Computed values

Crystal; Symmetry; System; Functional; Remark; Result
monoclinic BiSbTe3; P2/m, No. 10; point defect Pt_i, atomically ordered alloy; r²SCAN+rVV10; -; Bader charge of the Pt atom (defect charge 0) -0.54 e
C-type yttria; -; O_i–Al_Y pair, charge -2, C1 symmetry, local vibrational mode: the 3rd highest of 5, mainly a stretch of O-Al; r²SCAN; its lab check passed, but had no case like this; "harmonic wavenumber 707 cm-1; harmonic wavenumber (¹⁸O in place of ¹⁶O at an O 1.80 Å from the defect's Al) 690 cm-1"
bare Ta(110); -; ordered monolayer of the alcohol C10H5F17O (R-OH → RO* + ½ H2, R = 1H,1H,2H,2H-perfluorodecyl); rev-vdW-DF2; "not checked against measurements; a small difference, which magnifies errors"; "reaction energy per added molecule (on going from 2.61 to 3.26 per nm², negative if favourable) -3.2 eV; reaction energy per added molecule (on going from 3.26 to 3.72 per nm², negative if favourable) -1.8 eV"
reaction Ru(acac)2(CO)2* + H* → Ru(acac)(CO)2* + Hacac* on Al-terminated RuAl(100); -; Hacac: acetylacetone (enol), acac: acetylacetonate; RPBE//rev-vdW-DF2; "the barrier may be too low, as DFT didn't follow the whole path; the barrier may be far too high, as the path may not begin at the reactant's lowest pose; only an estimate, as no saddle converged"; activation barrier from the separately adsorbed reactants 1.92 eV
β-Si3N4(0001) with 6.0 NH2/nm² and 6.0 NH/nm²; -; "band of the wag of NH2 bonded to Hf and Si (mixed with the Si-N stretch of NH2 bonded to Hf and Si; the 2nd highest in wavenumber of 3 such; one mode per cell) at the reacting site after the step N-HfCl3* + N2H4 → N-HfCl2(NHNH2)* + HCl (earlier: HfCl4 binds at N-H and loses Cl as HCl), cell area 1.5 nm²"; rev-vdW-DF2; "not checked against measurements; the product may have lower forms"; infrared intensity (per cell, field normal to the surface) 59 km/mol
amorphous In-Ga oxide (In:Ga = 1:1); -; "O atom (bonded to 2 In and 1 Ga; 2.78 Å from the defect) at an O vacancy (charge 0; the missing O was bonded to 3 In and 1 Ga; nearest metals Ga at 1.5 Å, In at 2.0 Å, In at 2.4 Å, In at 2.5 Å and Ga at 3.5 Å)"; LAK on r²SCAN geometries; "such values missed their lab check; a learned potential made the glass"; quadrupole coupling C_Q of ¹⁷O 5.91 MHz
hexagonal hafnium (Hf); P63/mmc, No. 194; C_i diffusion; r²SCAN+rVV10 on rescaled r²SCAN geometries; the same calculation in r2SCAN missed its lab check on diffusivities; "migration barrier for diffusion in three dimensions (without zero-point energy) 2.91 eV; migration barrier for diffusion in three dimensions (with zero-point energy from r2SCAN) 2.88 eV"
clean GaN(10-10) surface; -; ordered monolayer of the thiol C11H25NS (R-SH → RS* + H*, R = 11-aminoundecyl, H* on a surface anion), 3.04 molecules/nm², 1 per cell; rev-vdW-DF2; -; "number of gauche bonds in the tails 0 per cell; mean number of bonds to the surface 1 per molecule; bond length from the molecule's S to the surface's Ga 2.25 Å"
SiO2/4H-SiC stack with (0001) and (000-1) interfaces; -; "added Sb atom (bonded to 3 C at 2.14 to 2.19 Å; 0.3 Å into the 4H-SiC from the interface at the Si face (0001) of 4H-SiC) at a Si dangling bond (backed by three C) with Sb in place of the Si (charge 0; 0.3 Å into the 4H-SiC from the interface at the Si face (0001) of 4H-SiC) in a stack"; PBEsol ΔSCF on HSE06 geometries; "atoms' shifts narrowly missed their lab check; one small model of the interface"; difference of the Sb 3d binding energy from that of gaseous SbH3 (the solid's counted from the valence band maximum of 4H-SiC, and the gas's from the vacuum level) -7.90 eV
HZO (HfZrO4); Pc, No. 7; point defect Co_Hf, polar orthorhombic phase, Hf and Zr in alternate (001) planes, charge +1, spin 1, about C1 symmetry, nucleus: Hf with 7 O at 2.01 to 2.55 Å, 4.09 Å from the atom with the most spin; HSE; "hardly checked against measurements for such a metal; a lower, rearranged state exists; the ground state is unsure; the isotropic part lacks core polarization"; "principal ¹⁷⁷Hf hyperfine value (smallest in size) -3.02 MHz; principal ¹⁷⁷Hf hyperfine value (middle in size) -3.12 MHz; principal ¹⁷⁷Hf hyperfine value (largest in size) -3.51 MHz"
hydrogenated amorphous silicon carbide (SiC:H) with 42% H (modelled as Si40C44H60); -; reaction Si-H + HBr → Si-Br + H2 of one molecule with one Si-H bond, at one 1.5 Å bond picked for a low transition state, with the attacked Si bonded to 1 H and 3 C, and the leaving H to 1 Si, before the molecule comes; r²SCAN+rVV10; the glass is a bond-switching model; "Bader charge of the attacked Si 2.65 e; Bader charge of the leaving H -0.67 e"
a-HfO2 with OH coverage of 6.7 nm⁻²; -; C atom (bonded to N and 3 C) of intact adsorbed tBuNH2, coverage 0.84 × 10¹⁴ cm⁻²; r²SCAN+rVV10; one small patch, and a learned potential made the glass; "bond length C-N 1.49 Å; shortest bond length C-C 1.52 Å; longest bond length C-C 1.53 Å; height above the adsorbate-free surface's top heavy atom -0.1 Å"